Task: estimate the GGA-PBEsol result for germanium carbide in R-3m, No. 166.
Answer: modulus of rigidity (Hill average) 133.1 GPa, E_VRH 314.1 GPa, C11 381.9 GPa, C12 70.22 GPa and C13 36.78 GPa

Q: What does GGA-PBEsol give for rock-salt calcium telluride in Fm-3m, No. 225 (+2% biaxial strain in the (001) plane)?
A: The modulus of rigidity (Hill average) is 23.66 GPa, the E_VRH is 57.98 GPa, the energy difference ΔE with respect to the unstrained lattice is 7.424 meV per atom, the half-trace of the in-plane stress tensor (compression negative) is 1.829 GPa and the Poisson's ratio (Hill) is 0.225.

Q: What does SevenNet-0 (machine-learned potential) give for CHf2O in P-3m1, No. 164?
A: The modulus of rigidity (Hill average) is 70.22 GPa, the E_VRH is 186.9 GPa, the C11 is 311.5 GPa, the C12 is 144.8 GPa, the C13 is 116.8 GPa and the C33 is 282.9 GPa.

Task: estimate the GGA-PBEsol result for lithium tantalate in P6_322, No. 182.
Answer: modulus of rigidity (Hill average) 118.8 GPa, E_VRH 295.4 GPa, Poisson's ratio (Hill) 0.243, polycrystalline longitudinal elastic wave velocity vl 6.605 km s⁻¹ and transverse wave speed cT in a polycrystalline solid 3.848 km s⁻¹
Measurements on LiTaO3 (R3c) find a Young's modulus of 200 GPa (approximate value) and a longitudinal speed of sound of 6.19 km/s (acoustic velocity for backward Brillouin scattering). Measurements on LiTaO3 (trigonal, R3c) find a shear modulus of 92.02 GPa (298 K, Hill average of measured adiabatic single-crystal elastic constants), a Poisson's ratio of 0.207 (298 K, Hill average of single-crystal elastic constants) and a transverse speed of sound of 3.514 km/s (298 K, Hill average of single-crystal elastic constants).